Computed values

## Rb3GdF6 (space group P-3m1)
r²SCAN+rVV10 results
heat of formation: -3.54 eV/atom

## Li5Mn3F12 (space group No. 1)
r²SCAN+U results
heat of formation: -3.01 eV/atom

## hafnium tungstate (HfW2O8) (space group No. 13)
r²SCANh results
net magnetic moment μ: 0.00 μ_B/atom

## KNaCr2S4 (space group No. 74)
GGA-PBE results
D_calc: 3.19 g/cm3
E_compound − E_competing phases: 74 meV atom⁻¹
cohesive energy: 3.69 eV/atom